Calculated properties

HSE06 + transition-state theory with a kT/h prefactor predicts that a silicon dangling bond back-bonded to three oxygen atoms near the interface of SiO₂ with Si(110) (4.3 Å into the amorphous SiO2 from interface 2, total charge 0, reaction: Si-H + HF → Si-F + H2) (remark: one path at one site in one model; not checked against measurements) has a log10 of the backward rate constant in s⁻¹, including ZPE correction, at 125 °C of -20.5 and a log10 of the backward rate constant in s⁻¹, including ZPE correction, at 400 °C of -6.6.

HSE06 + transition-state theory with a kT/h prefactor predicts that a germanium dangling bond with two Si back-bonds and one Ge back-bond near the SiO₂/Si₀.₅Ge₀.₅(001) interface, Si₀.₅Ge₀.₅ relaxed (0.9 Å into the Si0.5Ge0.5 from interface 1, total charge 0, reaction: Ge-H → bare Ge + H in a nearby bond) (remark: one path at one site in one model; the products have a lower arrangement; this method missed its lab check) has a log10 of the backward rate constant in s⁻¹, including ZPE correction, at 125 °C of 9.3 and a log10 of the backward rate constant in s⁻¹, including ZPE correction, at 400 °C of 11.0.

LC-ωPBE + transition-state theory with a kT/h prefactor predicts that a Si dangling bond (backed by one Ge, one O and one Si) near the interface of HfO₂/SiO₂ on Si₀.₅Ge₀.₅(001) strained to Si (0.4 Å into the Si0.5Ge0.5 from interface 4, the lower (001) face of Si0.5Ge0.5 against SiO2, total charge 0, reaction: Si• + H2O → Si-OH + H) (remark: one path at one site in one model; the released atom ends up bonded, not free; not checked against measurements) has a log10 of the backward rate constant in s⁻¹, including ZPE correction, at 125 °C of -9.2 and a log10 of the backward rate constant in s⁻¹, including ZPE correction, at 400 °C of 0.1.

HISS + transition-state theory with a kT/h prefactor predicts that SiO₂/GaN(1-100) interface with a nearby nitrogen vacancy (6.2 Å into the GaN from interface 1, total charge +1, reaction: the N vacancy + H2 → 2 H on its cations) (remark: one path at one site in one model; not checked against measurements) has a log10 of the backward rate constant in s⁻¹, including ZPE correction, at 125 °C of -14.7 and a log10 of the backward rate constant in s⁻¹, including ZPE correction, at 400 °C of -3.2.